WOCl4 on unpassivated, bare Mo(110), molecular adsorption, coverage 0.89 nm⁻²; rev-vdW-DF2 (remark: partly dissociated, with a bond stretched by over 18%; at best metastable, as a reacted form is lower in r2SCAN+rVV10); shortest bond from adsorbate W to surface Mo: 2.54 Å
wurtzite-type Al0.67Sc0.33N(0001) capacitor with Ti-terminated TiN(111) electrodes at zero bias, 8 cation planes thick, zigzag ordering of the rarer cation, rock-salt TiN electrode strained to the film, abrupt single-domain, Ru substituted for all metal of the first electrode plane at the top interface, P oriented toward the top interface; PBEsol with a finer k-mesh on r2SCAN+rVV10 geometries (remark: the same calculation in HSE06 missed its lab check; the electrode is strained by up to 5.6%); electron barrier (interface that the polarization points away from): 0.47 eV; electron barrier (interface that the polarization points toward): 1.48 eV; hole barrier (interface that the polarization points away from): 2.39 eV; hole barrier (interface that the polarization points toward): 1.38 eV
gas-phase reaction CH3CH2N(CH3)CH3 → HN(CH3)2 + C2H4; transition-state theory on CCSD(T)//PBE0-D3(BJ) with Lindemann falloff (remark: the same calculation in ωB97M-V missed its lab check on main-group rates); log10 of the rate constant in s⁻¹ (300 °C, in 100 Pa of N2): -11.6
cubic Cu (space group Fm-3m), vacancy-assisted La migration, occupying the Cu lattice site, associated with a missing Cu atom; RPBE on r2SCAN geometries (remark: not checked against measurements); migration barrier (in all three dimensions): 1.08 eV; top of the highest hop in which the guest moves (above the lowest guest-vacancy pair): 1.08 eV; solute-vacancy binding energy (positive if they attract): 1.11 eV